DFT results

rev-vdW-DF2 run on hydroxylated α-cristobalite SiO₂(101) (single silanols, 4.9 OH/nm²), band of the symmetric Hf-O stretch of O bonded to C and Hf (mixed with the O-C stretch of CH3 bonded to O; one mode per cell) at the reacting site after the step O-Hf(OMe)3* + H2O → O-Hf(OH)(OMe)2* + MeOH (earlier: Hf(OMe)4 monomer binds at O-H and loses OMe as MeOH), lateral cell size 1.6 nm² (remark: not checked against measurements; the product may have lower forms; less sure, as it couples to atoms that were held) finished: per-cell infrared absorption intensity for light polarized normal to the surface = 14 km/mol